DFT results

Hf4IrAu (P4/mmm) / DFT-r2SCAN / D(E) averaged from about 0.2 eV below to about 0.2 eV above EF 0.470 states/eV per atom
Fe3GaAl2 (P4/mmm) / vdW-DF-cx / D(E) averaged from about 0.2 eV below to about 0.2 eV above EF 1.109 states/eV per atom / spin polarization near EF -72.13 % / maximum atom-resolved spin moment 0.809 μ_B